the transition state of the gas-phase protolysis Ru(NH2)F4 + NH3 → Ru(NH2)2F3 + HF, doublet path; ωB97X-D3(BJ); length of the breaking Ru–F bond: 2.20 Å; Ru–F Mayer BO (bond being broken): 0.36; length of the breaking H–N bond: 1.29 Å; H–N Mayer BO (bond being broken): 0.45; r_Ru–N (forming bond): 1.99 Å; Mayer bond order of the incipient Ru···N bond: 0.85
bimolecular gas-phase exchange RuOF4 + AlI3 → RuOF3I + AlFI2; ωB97X-D3(BJ); length of the first reactant's ruthenium–fluorine bond undergoing reaction: 1.83 Å; Mayer bond index for the Ru-F bond that reacts in the first reactant: 0.83; Hirshfeld partial charge on the Ru atom of the first reactant: 1.00 e; reacting Al-I bond distance in reactant 2: 2.43 Å; Mayer bond order in reactant 2 of the Al–I bond involved in the reaction: 1.29; Hirshfeld charge on Al in the second reactant: 0.35 e
product complex of the gas-phase protolysis RuOF4 + (CH3)2NNH2 → RuO(CH3N(CH3)NH)F3 + HF, spin singlet; ωB97X-D3(BJ); d(Ru–F) for the bond broken by the reaction: 3.76 Å; MBO(Ru–F) for the bond broken during the reaction: 0.00; d(H–N) for the bond broken by the reaction: 3.32 Å; MBO(H–N) for the bond broken during the reaction: 0.00; d(Ru–N) for the bond formed by the reaction: 1.94 Å; Mayer bond order for the ruthenium–nitrogen bond established in the course of the reaction: 1.41
reactant complex (RC) of the protolysis RuOF4(g) + H2O2(g) → RuO(OOH)F3(g) + HF(g), spin singlet; ωB97X-V; d(Ru–F) for the bond broken by the reaction: 1.87 Å; MBO(Ru–F) for the bond broken during the reaction: 0.74; d(H–O) for the bond broken by the reaction: 0.98 Å; MBO(H–O) for the bond broken during the reaction: 0.95; d(Ru–O) for the bond formed by the reaction: 2.39 Å; Mayer bond order for the ruthenium–oxygen bond established in the course of the reaction: 0.36